Simulation summary

CaCo(AsO4)(OH) in P212121; r2SCAN+U; V_zz at the Ca nucleus: -3.30 ×10²¹ V/m²; EFG asymmetry parameter η at the Ca site: 0.25; Ca quadrupolar coupling magnitude: 3.26 MHz; Ca NQR frequency ν_NQR (highest line): 0.693 MHz; V_zz at the Co nucleus: 9.78 ×10²¹ V/m²; EFG asymmetry parameter η at the Co site: 0.49
orthorhombic VPd₅ in Amm2; r2SCAN meta-GGA; V_zz at the V nucleus: -1.85 ×10²¹ V/m²; EFG asymmetry parameter η at the V site: 0.82; V quadrupolar coupling magnitude: 2.32 MHz; V NQR frequency ν_NQR (highest line): 0.462 MHz
orthorhombic La₂FeC in Immm; r2SCAN+rVV10; V_zz at the La nucleus: 13.2 ×10²¹ V/m²; EFG asymmetry parameter η at the La site: 1; La quadrupolar coupling magnitude: 65.6 MHz; La NQR frequency ν_NQR (highest line): 12.6 MHz; V_zz at the Fe nucleus: -12.0 ×10²¹ V/m²; EFG asymmetry parameter η at the Fe site: 0.05
rhombohedral BaY(BO₃)₂ in R-3; r2SCAN meta-GGA; V_zz at the Ba nucleus: 2.58 ×10²¹ V/m²; EFG asymmetry parameter η at the Ba site: 0.00; Ba quadrupolar coupling magnitude: 14.7 MHz; Ba NQR frequency ν_NQR (highest line): 7.35 MHz; V_zz at the Y nucleus: -2.85 ×10²¹ V/m²; EFG asymmetry parameter η at the Y site: 0.00
CuMg14NiO16 in Pmmm; r2SCAN+U; V_zz at the Cu nucleus: 23.3 ×10²¹ V/m²; EFG asymmetry parameter η at the Cu site: 0.64; Cu quadrupolar coupling magnitude: 124 MHz; Cu NQR frequency ν_NQR (highest line): 66.1 MHz; V_zz at the Ni nucleus: -3.33 ×10²¹ V/m²; EFG asymmetry parameter η at the Ni site: 0.20
hexagonal Zn₃Ga₃Sn in P6₃/mmc; r2SCAN meta-GGA; V_zz at the Zn nucleus: -1.76 ×10²¹ V/m²; EFG asymmetry parameter η at the Zn site: 0.71; Zn quadrupolar coupling magnitude: 5.18 MHz; Zn NQR frequency ν_NQR (highest line): 1.44 MHz; V_zz at the Ga nucleus: -5.39 ×10²¹ V/m²; EFG asymmetry parameter η at the Ga site: 0.87
orthorhombic cobalt arsenic sulfide in Pca2₁; r2SCAN meta-GGA; V_zz at the Co nucleus: -3.30 ×10²¹ V/m²; EFG asymmetry parameter η at the Co site: 0.06; Co quadrupolar coupling magnitude: 33.5 MHz; Co NQR frequency ν_NQR (highest line): 7.17 MHz; V_zz at the As nucleus: 24.9 ×10²¹ V/m²; EFG asymmetry parameter η at the As site: 0.06
hexagonal Ba₂CuZn₂P₃ in P6₃/mmc; r2SCAN meta-GGA; V_zz at the Ba nucleus: -8.95 ×10²¹ V/m²; EFG asymmetry parameter η at the Ba site: 0.00; Ba quadrupolar coupling magnitude: 51.0 MHz; Ba NQR frequency ν_NQR (highest line): 25.5 MHz; V_zz at the Cu nucleus: 13.1 ×10²¹ V/m²; EFG asymmetry parameter η at the Cu site: 0.00
orthorhombic Cu₃Au₈Zn₂ in Cmmm; r2SCAN meta-GGA; V_zz at the Zn nucleus: -3.97 ×10²¹ V/m²; EFG asymmetry parameter η at the Zn site: 0.11; Zn quadrupolar coupling magnitude: 11.7 MHz; Zn NQR frequency ν_NQR (highest line): 3.51 MHz
tetragonal Sc₂PdAu in P4/mmm; r2SCAN meta-GGA; V_zz at the Sc nucleus: 0.02 ×10²¹ V/m²
monoclinic Ti₃Te₂Se₂ in C2/m; r2SCAN meta-GGA; V_zz at the Te nucleus: -6.05 ×10²¹ V/m²; EFG asymmetry parameter η at the Te site: 0.21; V_zz at the Se nucleus: 2.85 ×10²¹ V/m²; EFG asymmetry parameter η at the Se site: 0.08
tetragonal Zr₄FeAu in P4/mcc; r2SCAN meta-GGA; V_zz at the Zr nucleus: 7.78 ×10²¹ V/m²; EFG asymmetry parameter η at the Zr site: 0.41; Zr quadrupolar coupling magnitude: 33.1 MHz; Zr NQR frequency ν_NQR (highest line): 9.63 MHz; V_zz at the Fe nucleus: -3.32 ×10²¹ V/m²; EFG asymmetry parameter η at the Fe site: 0.00
tetragonal CaRuRhSi₂ in I-4m2; r2SCAN meta-GGA; V_zz at the Ca nucleus: -2.85 ×10²¹ V/m²; EFG asymmetry parameter η at the Ca site: 0.00; Ca quadrupolar coupling magnitude: 2.81 MHz; Ca NQR frequency ν_NQR (highest line): 0.603 MHz; V_zz at the Ru nucleus: 3.71 ×10²¹ V/m²; EFG asymmetry parameter η at the Ru site: 0.00
orthorhombic LaPdAl₄ in Cmcm; r2SCAN meta-GGA; V_zz at the La nucleus: 7.93 ×10²¹ V/m²; EFG asymmetry parameter η at the La site: 0.60; La quadrupolar coupling magnitude: 39.5 MHz; La NQR frequency ν_NQR (highest line): 8.15 MHz; V_zz at the Pd nucleus: 1.99 ×10²¹ V/m²; EFG asymmetry parameter η at the Pd site: 0.87
tetragonal TiMo₂Ga₂ in P4/mbm; r2SCAN meta-GGA; V_zz at the Ti nucleus: -0.31 ×10²¹ V/m²; EFG asymmetry parameter η at the Ti site: 0.00; Ti quadrupolar coupling magnitude: 1.87 MHz; Ti NQR frequency ν_NQR (highest line): 0.400 MHz; V_zz at the Mo nucleus: -3.97 ×10²¹ V/m²; EFG asymmetry parameter η at the Mo site: 0.05
orthorhombic YIn₂ in Imma; r2SCAN meta-GGA; V_zz at the Y nucleus: -2.26 ×10²¹ V/m²; EFG asymmetry parameter η at the Y site: 0.32; V_zz at the In nucleus: 7.91 ×10²¹ V/m²; EFG asymmetry parameter η at the In site: 0.10; In quadrupolar coupling magnitude: 148 MHz; In NQR frequency ν_NQR (highest line): 24.6 MHz